First-principles data

Compound  System  Method  Remark  Thermochemical threshold energy at 0 K [eV]
gas-phase dissociative ionization e⁻ + BH2(NHMe) → BH(NHMe) + H⁺ + 2 e⁻  -  PBE0-D3(BJ)//ωB97X-D3(BJ)  not checked against measurements  17.97
the gas-phase dissociative ionization e⁻ + SnMe3(OSiMe3) → SnMe3⁺ + OSiMe3 + 2 e⁻  -  ωB97M-V//ωB97X-D3(BJ)  not checked against measurements  10.64
the gas-phase ion-pair formation e⁻ + Sb2 → Sb⁺ + Sb⁻ + e⁻  parent molecule: diantimony  B2GP-PLYP-D3(BJ)//ωB97X-D3(BJ)  not checked against measurements; an atom's spin-orbit lowering may be too small  10.59
gas-phase dissociative electron attachment e⁻ + SnMe2Cl2 → SnMe2Cl + Cl⁻  -  B2GP-PLYP-D3(BJ)//ωB97X-D3(BJ)  not checked against measurements  0.50
gas-phase dissociative ionization e⁻ + ReO(OMe) → ReO + OCH3⁺ (rearranged) + 2 e⁻  -  ωB97M-V//ωB97X-D3(BJ)  not checked against measurements; a ground state's spin is unsure; lacks the spin-orbit correction  11.80
gas-phase reaction e + Rh(CO)(N₂) → N₂⁺ + Rh(CO) + 2e  -  ωB97M-V//ωB97X-D3(BJ)  not checked against measurements  16.67
As(NH₂) + H⁺ + 2e⁻ channel in the electron ionization of gas-phase AsH(NH₂)  -  r2SCAN-D4//ωB97X-D3(BJ)  not checked against measurements; a ground state's spin is unsure  16.49
Br⁻ production by DEA to gas-phase MoOBr₃ with MoOBr₂ as the neutral fragment  -  B2GP-PLYP-D3(BJ)//ωB97X-D3(BJ)  not checked against measurements  -0.26
gas-phase dissociative ionization e⁻ + HfCp2Cl → HfCp2 + Cl⁺ + 2 e⁻  -  PBE0-D3(BJ)//ωB97X-D3(BJ)  not checked against measurements; a ground state's spin is unsure  18.34
gas-phase dissociative ionization e⁻ + Li(MeCp) → Li + MeCp⁺ + 2 e⁻  -  CCSD(T)//ωB97X-D3(BJ)  not checked against measurements; a ground state's spin is unsure  11.64
fragmentation of gaseous ZnH(NH₂) into ZnH and NH₂⁻ upon electron capture  -  PBE0-D3(BJ)//ωB97X-D3(BJ)  not checked against measurements  2.93
the gas-phase ion-pair formation e⁻ + AsH2(NCO) → AsH(NCO)⁺ + H⁻ + e⁻  -  CCSD(T)//ωB97X-D3(BJ)  not checked against measurements  10.74
the gas-phase dissociative electron attachment e⁻ + YCl2(OMe) → YCl2⁻ + OCH3  -  CCSD(T)//ωB97X-D3(BJ)  not checked against measurements  3.52
the gas-phase dissociative electron attachment e⁻ + AsH2(NEt2) → AsH2⁻ + NEt2  -  ωB97M-V//ωB97X-D3(BJ)  not checked against measurements  0.99
gas-phase DI channel e⁻ + SiOCl₂ → 2e⁻ + SiOCl⁺ + Cl  -  B2GP-PLYP-D3(BJ)//ωB97X-D3(BJ)  not checked against measurements  13.50
the gas-phase ion-pair formation e⁻ + WH2F4 → WHF4⁺ + H⁻ + e⁻  -  B2GP-PLYP-D3(BJ)//ωB97X-D3(BJ)  not checked against measurements  10.42